ScAg5Si in P4/mmm, using the ScPt5Si cell parameters / DFT (r2SCAN) / electrical resistivity at 300 K: 12 μΩ-cm
ordered AlP0.25As0.75 in P3m1 / DFT-PBEsol / polycrystalline shear wave velocity: 3.409 km s⁻¹ / Debye temperature ΘD from the average sound velocity: 402.1 K
NbWSi in Pnma / DFT (r2SCAN) / atomic volume: 16 Å3/atom
Sc4HfTiIn6 in I4/mmm / DFT-PBEsol / spin polarization around the Fermi energy: 14.94 % / maximum site-projected spin moment: 0.367 μB